[HSE06] LaAs2 in P21/c: theoretical least direct gap = 1.22 eV
[HSE06] half-Heusler ErPdSb (remark: 4f levels left out): theoretical least direct gap = 1.32 eV
[HSE06] ordered InAs0.75P0.25 in #215: theoretical least direct gap = 0.66 eV, theoretical band gap with spin-orbit coupling = 0.55 eV
[HSE06] BaY2ZnO5 in #62: theoretical least direct gap = 4.71 eV